Calculations on the band of the C-C stretch of CH bonded to two C and Ru (mixed with the bend of CH bonded to two C and Ru; the higher in wavenumber of 2 such; one mode per cell) at the reacting site after the step O-H* + Ru(EtCp)(dmpd) → O-Ru(EtCp)* + Hdmpd (dmpd = 2,4-dimethylpentadienyl) on SiO2(101) (α-cristobalite, 4.9 single silanols/nm²) (1.6 nm² surface cell) with rev-vdW-DF2 (remark: such values missed their lab check in r2SCAN+rVV10; the product may have lower forms) yield a harmonic vibrational frequency of 1439 cm-1. Calculations on the second transition state in the aqueous cleavage of the Ge-Ge bond of GeH(GeH3)(SiH3)-GeH3 (a cluster model of SiGe) by OH⁻ (3 further explicit waters, etchant at 1 mol/L, direct path with no adduct; at this point: H transfer) with B3LYP-D4/C-PCM yield a length of the Ge–Ge bond to the leaving group of 4.154 angstrom and an unsigned wavenumber of the imaginary mode of 1306 cm-1. With r²SCAN, we obtain for a pair made of a Si antisite on the N site and an O-for-N substitution (SiN–ON) in β-Si3N4 (charge -2, C1 symmetry, atom: the defect's O, with 2 Si as neighbours) a largest eigenvalue of the on-site force-constant matrix (all other atoms held fixed) of 53.2 eV/Å², a self-force constant along the middle principal axis with the rest of the lattice frozen of 16.5 eV/Å² and an on-site force constant along the softest direction (all other atoms fixed) of 9.45 eV/Å². With LDA on rescaled PBEsol geometries, we obtain for the type-B ledge (close-packed, with a triangular microfacet as its riser) on the (111)-oriented surface of Al (Fm-3m, #225) (unreconstructed, monatomic step, from vicinal (553), terrace width 10.7 Å) (remark: the same calculation in r2SCAN+rVV10 missed its lab check) a step formation energy E_step per unit cell along the step of 261 meV and a formation energy per unit length of step edge of 92.5 meV/Å. Calculations on a Mo interstitial defect (Mo_i) in Si-I (defect conc. 1E20/cm³, charge 0) with HSE06 (partly with r²SCAN force constants) + T-matrix and Boltzmann transport (remark: the same calculation in r2SCAN missed its lab check; from a small supercell, whose images affect the defect strongly) yield a lattice thermal conductivity κL at 200 K of 102 W/(m K), a lattice thermal conductivity κL at 400 K of 57.5 W/(m K) and a lattice thermal conductivity κL at 600 K of 41.7 W/(m K). With ωB97M-V/SMD//B3LYP-D4, we obtain for the aqueous oxidation of the Si-Si bond of Si(OH)-Si at a corner of a ten-atom cage cut from silicon and capped with H, as on a (111) face (a cluster model of silicon) by peracetic acid (3 further explicit waters, etchant at 1 mol/L, multistep oxidation) (remark: this method missed its lab check) an electronic energy ΔE of the prereaction complex referenced to the free reactants of -44.1 kJ mol⁻¹, an electronic energy of TS1 (Si–O bond formation and 2 H transfers) relative to the separated reactants of 16.4 kJ mol⁻¹, an electronic energy of the adduct intermediate relative to the separated reactants of 6.8 kJ mol⁻¹, an electronic energy of the second transition state relative to the separated reactants (Si-O forms, Si-Si breaks and O-O breaks) of 24.8 kJ/mol and an electronic energy of the post-reactive complex measured from the reactants at infinite separation of -553.9 kJ mol⁻¹. With r²SCAN+rVV10, we obtain for rutile TiO2–SnO2 with (100) superlattice ordering (1 and 1 cation planes in turn, stress-free, space group Cmm2) (remark: not checked against measurements) an average bond length at the Sn sites of 2.051 angstrom, a shortest Sn–ligand distance of 2.040 angstrom, a Sn effective coordination number of 6, a maximum displacement d_max of Sn from its ideal site of 0.00 angstrom, an average bond length at the Ti sites of 1.957 angstrom and a shortest Ti–ligand distance of 1.893 angstrom. Calculations on L12 YPd3 (Pm-3m) (r2SCAN structure) with PBEsol + Boltzmann transport with a constant mean free path (remark: the same calculation in r2SCAN missed its lab check) yield an apparent carrier concentration from the magnitude of the mean Hall coefficient at 295 K of 2.00 ×10²² cm⁻³ and a Hall mobility per nanometre of carrier mean free path (T = 295 K) of 2.15 cm² V⁻¹ s⁻¹. Calculations on the reaction Ti* + 2 BF3(g) → [2 B in Ti's place, with 2 F adsorbed]* + TiF4(g) at a top Ti atom (originally bonded to 5 O) on bare r-TiO2(110) (r = rutile) (1.15 nm² supercell) with HSE06-D3(BJ)//r²SCAN+rVV10 (remark: not checked against measurements; sensitive to the slab's thickness; the new atom lies far from the old one's site) yield a conversion reaction energy of -0.84 eV. With RPBE//rev-vdW-DF2, we obtain for O adatom on the Ir(111) surface with an initial F areal density of 11.6 nm⁻² (supercell area of 1.03 nm²) (remark: the same calculation in rev-vdW-DF2 missed its lab check on clean surfaces) a formation energy with H2O(g) and H2(g) as reference states of 1.03 eV and a change in adsorption energy relative to the clean surface (positive = weaker binding) of 0.18 eV. Calculations on a Ga atom (bonded to 4 O; 3.57 Å from the defect) at an O vacancy holding one H (charge +1; as H on metal; the missing O was bonded to 2 Ga and 1 Zn; nearest metals Ga at 1.7 Å, Ga at 1.9 Å, Zn at 2.3 Å, Ga at 3.6 Å and In at 3.8 Å) in amorphous InGaZnO4 of low density (4.75 g/cm³) with r²SCAN (remark: such values missed their lab check; a learned potential made the glass; the sign means little, as η is near 1) yield a ⁷¹Ga C_Q of -6.9 MHz and an asymmetry parameter of the nuclear quadrupole interaction of 0.99. With ωB97X-D3(BJ), we obtain for the transition state of the gas-phase oxidative addition Mo(CH2CHCH2)Cp(CO) + H2 → MoH2(CH2CHCH2)Cp(CO) (singlet channel, step 2 out of 2) a breaking H–H bond length of 1.28 angstrom, a Mayer bond order of the H-H bond cleaved in the reaction of 0.18, an internuclear distance R(Mo–H) for the shorter bond formed on going from reactants to products of 1.68 angstrom, a MBO of the shorter Mo–H bond formed by the reaction of 0.66, a molybdenum–hydrogen distance of the longer bond formed during the reaction of 1.69 angstrom and a Mayer bond order of the longer Mo-H bond formed in the reaction of 0.65. Calculations on the reaction [C2H5O]* + Ru(tmm)(CO)3 → [C2H5O]Ru(tmm)(CO)2* + CO (Ru(tmm)(CO)3 = tricarbonyl(trimethylenemethane)ruthenium) at a full inhibitor layer of ethanol (bound by EtOH → C2H5O* + ½ H2; 5.7 per nm²) on clean (0001) facet of Ru (lateral cell area 1.57 nm², under 10 Pa of gas) with transition-state theory on rev-vdW-DF2//r²SCAN+rVV10 (remark: not checked against measurements; from a constrained structure, not a true saddle; with estimated vibrations) yield a log10 of the rate constant from the adsorbed state in s⁻¹ at 250 °C of -24.8. With ωB97M(2)//PBE0-D3(BJ), we obtain for the gas-phase reaction Hf(GeH3)Cl3 → HfCl3 + GeH3 (remark: not checked against measurements) a bond dissociation enthalpy, ΔH_298 of 255.2 kJ mol⁻¹. Calculations on PF adsorbed on the Rh(211) surface with rev-vdW-DF2 yield an adsorbate net charge from Bader charge analysis of 0.06 e, a work function change upon adsorption at one adsorbate per 1.07 nm² of 0.16 eV and a largest harmonic frequency of the adsorbed species of 757 cm-1. Calculations on InMe3 adsorbed on Si0.5Ge0.5(100)-(2×1), with one H on each dimer atom (coverage 0.82 per nm², reacted: split into InCH3 (on Ge) and 2 × CH3 (on Si), 2 In-C bonds opened) with ωB97M-V//r²SCAN+rVV10 (remark: not checked against measurements; one random arrangement of the alloy; other products may be lower) yield an E_ads for reactive adsorption from the gas phase (negative if exothermic) of -0.95 eV.